| Compound | System | Functional | Remark | Result |
|---|---|---|---|---|
| layered hexagonal (held flat) Al0.75Sc0.25N with Mg on 2.08% of the cation sites and Zr on 2.08% of the cation sites | stress-free, one quasi-random Al34Sc12ZrMgN48 cell | HSE06 on r2SCAN+rVV10 geometries | not checked against measurements | valence-band maximum relative to that of the wurtzite phase, aligned at the anions 1.22 eV; CBO with respect to the wurtzite phase (anion-aligned, positive if higher than in wurtzite) -0.44 eV |
| bare Cu2O(111) | C atom (in CH3Al; bonded to 3 H and Al) of reacted AlMe3 (split into CH3Al (on O), CH3 (on O) and CH3CuO (with CuO from the slab, with no bond to the surface)), coverage 0.81 per nm² | r2SCAN ΔSCF on r2SCAN+rVV10 geometries | its lab check passed, but had no case like this; another termination may be more stable; the surface is metastable, as it has a lower form; includes a rearrangement of the slab; other products may be lower | C 1s core-level binding energy (CLBE, from the surface's pre-adsorption vacuum level, aligned to one measured peak) 288.77 eV |
| tetragonal germanium dioxide | W substituting for Ge, charge +1, spin 1/2, about D2h symmetry, nucleus: O with 1 W at 1.92 Å and 2 Ge at 1.92 Å, 1.92 Å from the atom with the most spin, mean of 2 alike | HSE06 | - | ¹⁷O Fermi contact term 2.31 MHz; ¹⁷O anisotropic HFCC A_aniso (A∥ = A_iso + 2A_aniso) 1.22 MHz; nuclear quadrupole coupling constant of ¹⁷O 4.85 MHz; EFG asymmetry parameter η 0.30; atomic spin population (Voronoi partitioning) -0.001 electrons; spin-up minus spin-down p occupation in the atom's PAW sphere -0.010 electrons |
| wurtzite Al0.75Sc0.25N with zirconium substituted on 6.25% of cation sites and a compensating cation-vacancy concentration of 2.08% of cation sites | (0001) layer under equibiaxial strain of -3%, one Al32Sc12Zr3N48 special quasi-random cell, domain-wall-free polarity inversion through the h-BN-like layered structure | r2SCAN+rVV10 | - | mean anion–cation relative displacement 1.152 Å; average dynamical charge per anion along the switching path -2.92 e |